Computed values

With r2SCAN, we obtain for Pr2(C2O4)(HPO3)2·4H2O in No. 2 a gravimetric heat capacity at constant volume (298 K) of 0.688 J/g·K.

Calculations on Ni3Ag4Sb2O10 in No. 12 with r2SCAN+U yield a gravimetric heat capacity at constant volume (298 K) of 0.368 J/g·K.